Simulation summary

beta-Ga₂O₃, Mg–In complex (Mg(Ga)–In(Ga)), charge 0, spin 1/2, on the Ga site with 6 O at a mean 2.00 Å and the Ga site with 6 O at a mean 2.00 Å, about C1 symmetry, nucleus: Ga with 4 O at 1.81 to 1.91 Å, 1.91 Å from the atom with the most spin | PBEsol on HSE06 geometries (remark: the isotropic part lacks core polarization) | isotropic ⁶⁹Ga hyperfine coupling a -57.3 MHz | axial ⁶⁹Ga hyperfine coupling b (A∥ = a + 2b) 1.93 MHz
wurtzite GaN, Mn–Al complex (Mn(Ga)–Al(Ga)), charge 0, spin 2, about Cs symmetry, nucleus: Ga with 4 N at 1.94 to 1.97 Å, 3.15 Å from the atom with the most spin, mean of 2 alike | DD-PBE0 on HSE06 geometries (remark: the isotropic part lacks core polarization) | isotropic ⁶⁹Ga hyperfine coupling a 11.9 MHz | axial ⁶⁹Ga hyperfine coupling b (A∥ = a + 2b) 0.75 MHz